First-principles data

## Ag2 Ba1 Hf1 S2 Se1 Te1 in P1
HSE results
remark: doubtful
direction-averaged hole mass m_h (harmonic mean): 0.684 m₀

## Ga1 In3 S1 Se3 in Cm
r²SCAN+D3(BJ) results
direction-averaged hole mass m_h (harmonic mean): 0.276 m₀

## CuNCO in Cm, +2.4% uniaxial strain along [010]
r²SCAN results
remark: doubtful
direction-averaged hole mass m_h (harmonic mean): 4.060 m₀

## As1 F6 Ir1 O2 in Cmmm
r²SCAN+D3(BJ) results
remark: doubtful
direction-averaged hole mass m_h (harmonic mean): 5.647 m₀

## δ-VPO₅, +2% [001] uniaxial strain, lateral dimensions fixed
GGA-PBEsol results
direction-averaged hole mass m_h (harmonic mean): 3.907 m₀
strain energy per atom: 2.958 meV per atom
uniaxial stress (+ tensile, − compressive): 3.614 GPa

## Cd1 Ge1 O3 in R3̄c
TASK results
direction-averaged hole mass m_h (harmonic mean): 1.851 m₀
median of the energy distribution of optical transitions: 11.25 eV

## As2 Bi1 Ca4 Cd2 Sb1 in Cm, in the unit cell of Ca₄Mg₂As₂BiSb
PBEsol+D3 results
direction-averaged hole mass m_h (harmonic mean): 0.238 m₀

## C14H24Si2 in C2/m, at 1.5 GPa
r²SCAN+rVV10 results
remark: doubtful
direction-averaged hole mass m_h (harmonic mean): 2.199 m₀

## Cd1 Mg2 Mn1 Se1 Te3 in Pm, in the unit cell of Mg₂CdHgSeTe₃
EV93 results
direction-averaged hole mass m_h (harmonic mean): 0.516 m₀
largest on-site spin moment: 4.347 μB

## Ba1 Ge1 O5 Zr1 in C2/c
GGA-PBEsol results
remark: doubtful
direction-averaged hole mass m_h (harmonic mean): 1.508 m₀

## Ir2 Nb1 Sb2 Y1 in Pmn2₁
BLYP results
direction-averaged hole mass m_h (harmonic mean): 0.552 m₀

## Sc1 Si1 Te3 in P3̄1m
rVV10 results
direction-averaged hole mass m_h (harmonic mean): 0.321 m₀
G_VRH: 16.65 GPa
VRH Young's modulus: 41.68 GPa
elastic stiffness coefficient c11: 74.88 GPa
elastic stiffness coefficient c12: 19.06 GPa